Simulation summary

At the r²SCAN+U level, Mg2ScMoO6 (P1) shows a mean field temperature of 11 K and a Curie Weiss temperature of 0.61 K.
According to r²SCAN+rVV10, Fr2Tl3Cl5 (C2/m) has an electron effective mass of 0.97 m_e.